non-crystalline In-Ga oxide of metal composition In:Ga = 2:1, O atom (neighbours In at 2.11 Å (which has 5 O), In at 2.12 Å (6 O), In at 2.29 Å (5 O), In at 2.57 Å (6 O); 2.57 Å from the defect) at an O vacancy (charge 0; the missing O was bonded to 3 In; nearest metals In at 1.6 Å, In at 1.9 Å, In at 2.3 Å, In at 3.3 Å and In at 3.5 Å), 1 eV broadening, energies calibrated against the measured ZnO peak | LAK with a full core hole on r2SCAN geometries (remark: not checked against measurements; a learned potential made the glass) | peak cross-section of the O K-edge absorption (1st of 4 peaks): 0.97 Mb | peak cross-section of the O K-edge absorption (2nd of 4 peaks): 0.78 Mb | peak cross-section of the O K-edge absorption (3rd of 4 peaks): 0.73 Mb | peak cross-section of the O K-edge absorption (4th of 4 peaks): 0.52 Mb
amorphous In-Zn oxide (In:Zn = 5:1), O atom (neighbours In at 2.10 Å (which has 5 O), In at 2.13 Å (6 O), Zn at 2.14 Å (5 O), In at 2.18 Å (5 O)), defect-free, quenched sample 7, 1 eV broadening, energy scale calibrated to ZnO's measured peak | r2SCAN with half a core hole (remark: not checked against measurements; a learned potential made the glass) | peak cross-section of the O K-edge absorption (1st of 4 peaks): 0.97 Mb | peak cross-section of the O K-edge absorption (2nd of 4 peaks): 0.95 Mb | peak cross-section of the O K-edge absorption (3rd of 4 peaks): 0.86 Mb | peak cross-section of the O K-edge absorption (4th of 4 peaks): 0.55 Mb
non-crystalline Ga-Zn oxide of metal composition Ga:Zn = 1:5, O atom (neighbours Zn at 1.92 Å (which has 4 O), Ga at 1.96 Å (5 O), Zn at 2.05 Å (4 O), Zn at 2.11 Å (4 O)), melt-quench model no. 6, without defects, 1 eV smearing, energy calibration from the experimental ZnO peak position | r2SCAN with a full core hole (remark: not checked against measurements; a learned potential made the glass) | peak cross-section of the O K-edge absorption (1st of 4 peaks): 1.03 Mb | peak cross-section of the O K-edge absorption (2nd of 4 peaks): 0.80 Mb | peak cross-section of the O K-edge absorption (3rd of 4 peaks): 0.31 Mb | peak cross-section of the O K-edge absorption (4th of 4 peaks): 0.43 Mb
non-crystalline Ga-Zn oxide of metal composition Ga:Zn = 5:1, mean spectrum of 8 random O atoms, melt-quench model no. 4, without defects, 1 eV smearing, energy calibration from the experimental ZnO peak position | r2SCAN with a full core hole (remark: not checked against measurements; a learned potential made the glass) | peak cross-section of the O K-edge absorption (the only peak): 1.08 Mb
amorphous 2:1:2 indium-gallium-zinc oxide, O atom (neighbours Ga at 1.86 Å (which has 5 O), Zn at 1.89 Å (5 O), Zn at 1.90 Å (4 O); 3.94 Å from the defect) at an O vacancy (charge +2; the missing O was bonded to 3 In and 1 Zn; nearest metals Zn at 2.0 Å, In at 2.2 Å, In at 2.6 Å, Zn at 2.8 Å and In at 3.2 Å), 1 eV broadening, energies calibrated against the measured ZnO peak | r2SCAN with half a core hole (remark: not checked against measurements; a learned potential made the glass) | peak cross-section of the O K-edge absorption (1st of 6 peaks): 1.01 Mb | peak cross-section of the O K-edge absorption (2nd of 6 peaks): 1.08 Mb | peak cross-section of the O K-edge absorption (3rd of 6 peaks): 0.79 Mb | peak cross-section of the O K-edge absorption (4th of 6 peaks): 0.61 Mb | peak cross-section of the O K-edge absorption (5th of 6 peaks): 0.62 Mb | peak cross-section of the O K-edge absorption (6th of 6 peaks): 0.53 Mb
amorphous 10:1:1 indium-gallium-zinc oxide, O atom (of a hydroxyl; neighbours Zn at 2.00 Å (which has 5 O), In at 2.24 Å (6 O), In at 2.32 Å (6 O); H at 0.990 Å; 0.99 Å from the defect) at interstitial H (charge +1; as a hydroxyl; nearest metals Zn at 2.5 Å, In at 2.8 Å, In at 2.9 Å, In at 3.0 Å and In at 3.0 Å), 1 eV broadening, energies calibrated against the measured ZnO peak | LAK with a full core hole on r2SCAN geometries (remark: not checked against measurements; a learned potential made the glass; the structure isn't a minimum in HSE06; includes a lasting rearrangement of the glass) | peak cross-section of the O K-edge absorption (1st of 2 peaks): 0.82 Mb | peak cross-section of the O K-edge absorption (2nd of 2 peaks): 1.31 Mb
amorphous In-Zn oxide (In:Zn = 1:2), O atom (neighbours Zn at 1.98 Å (which has 4 O), Zn at 2.05 Å (4 O), Zn at 2.09 Å (5 O), In at 2.33 Å (5 O)), defect-free, quenched sample 5, 1 eV broadening, energy scale calibrated to ZnO's measured peak | LAK with a full core hole on r2SCAN geometries (remark: not checked against measurements; a learned potential made the glass) | peak cross-section of the O K-edge absorption (1st of 2 peaks): 0.99 Mb | peak cross-section of the O K-edge absorption (2nd of 2 peaks): 0.95 Mb
non-crystalline In-Zn oxide of metal composition In:Zn = 2:1, O atom (neighbours In at 2.07 Å (which has 6 O), In at 2.14 Å (5 O), In at 2.23 Å (6 O), In at 2.33 Å (6 O)), melt-quench model no. 6, without defects, 1 eV smearing, energy calibration from the experimental ZnO peak position | r2SCAN with a full core hole (remark: not checked against measurements; a learned potential made the glass) | peak cross-section of the O K-edge absorption (1st of 2 peaks): 1.10 Mb | peak cross-section of the O K-edge absorption (2nd of 2 peaks): 0.85 Mb